DFT results

initially clean amorphous Al2O3 after adsorption of 0.9 HBr/nm², 1.11 nm² surface cell by r2SCAN+rVV10 (remark: a rebuilt layer, which a real surface needn't reach; from a provisional projection; one patch of a glass that a learned potential made) -> mean ICOHP of the intact back bonds to Al before the modification (surface O bonded to 1 H of the added atoms) -7.38 eV, mean ICOHP of the intact back bonds to Al after the modification (surface O bonded to 1 H of the added atoms) -5.24 eV